Calculations on an isolated In solute atom in ε-cobalt monosilicide with r2SCAN yield a solution energy of In on the Si site of 1.86 eV, an enthalpy of solution of In substituting for Si at the solubility limit of 1.87 eV and an In_Si defect relaxation volume ΔV_rel of 9.9 Å^3.